According to HSE06 hybrid DFT, interstitial Ag in alpha-quartz SiO2 in P3221 (charge +2, spin 1/2, about C2 symmetry, nucleus: Si with 4 O at 1.58 to 1.69 Å, 2.89 Å from the atom with the most spin, mean of 2 alike) (remark: the isotropic part lacks core polarization) has an A_iso(²⁹Si) of 5.82 MHz and an axial spin-dipolar term b of the ²⁹Si A-tensor (A∥ = a_iso + 2b) of 0.40 MHz.

At the PBEsol on HSE06 geometries level, the complex formed by the nitrogen interstitial and a substitutional tin atom (N_i–Sn_Si) in Si (charge 0, spin 1/2, about Cs symmetry, nucleus: Si with 1 N at 1.73 Å and 3 Si at 2.29 to 2.65 Å, with the most spin) (remark: sensitive to the k-mesh; the isotropic part lacks core polarization) shows an A_iso(²⁹Si) of -113 MHz and an axial spin-dipolar term b of the ²⁹Si A-tensor (A∥ = a_iso + 2b) of -27.5 MHz.

According to PBEsol on HSE06 geometries, a substitutional magnesium impurity at the silicon site (Mg_Si) in beta-Si3N4 (charge 0, spin 1, about Cs symmetry, nucleus: Si with 4 N at 1.65 to 1.77 Å, 3.56 Å from the atom with the most spin, mean of 2 alike) (remark: the isotropic part lacks core polarization) has an A_iso(²⁹Si) of 3.16 MHz and an axial spin-dipolar term b of the ²⁹Si A-tensor (A∥ = a_iso + 2b) of -0.13 MHz.

According to PBEsol on HSE06 geometries, the complex formed by a missing carbon atom and a substitutional germanium impurity at the silicon site (v_C–Ge_Si) in 4H-SiC in No. 186 (4H polytype, charge +1, spin 1/2, on the hexagonal site of Si and the quasi-cubic site of C, about Cs symmetry, nucleus: Si with 3 C at 1.84 to 1.89 Å, 3.27 Å from the atom with the most spin) (remark: the isotropic part lacks core polarization) has an A_iso(²⁹Si) of -87.8 MHz and an axial spin-dipolar term b of the ²⁹Si A-tensor (A∥ = a_iso + 2b) of -12.0 MHz.